clean Ru(0001) surface, band of the antisymmetric deformation of CH3 bonded to C (4 modes per cell) at the reacting site after the step ZnEt2 → ZnEt* + Et*, cell covering 1.0 square nanometres
functional: rev-vdW-DF2
remark: such values missed their lab check in r2SCAN+rVV10; the product may have lower forms
intensity-weighted mean harmonic frequency: 1424 cm^-1